Calculated properties

DFT-r2SCAN gives an O atom (bonded to 3 Ga at 1.84 to 1.89 Å) in amorphous GaZnO_x (Ga/Zn = 5/1) (quenched sample no. 4, free of defects) (remark: such values missed their lab check; a learned potential made the glass) a ¹⁷O quadrupole coupling C_Q (eQV_zz/h) of 5.53 MHz and an EFG tensor asymmetry of 0.20.
DFT-r2SCAN predicts that an O atom (bonded to 1 In, 1 Ga and 1 Zn at 1.84 to 2.11 Å) in non-crystalline In–Ga–Zn oxide with [In]:[Ga]:[Zn] = 2:1:3 (quenched sample no. 6, free of defects) (remark: such values missed their lab check; a learned potential made the glass) has a ¹⁷O quadrupole coupling C_Q (eQV_zz/h) of -5.36 MHz and an EFG tensor asymmetry of 0.75.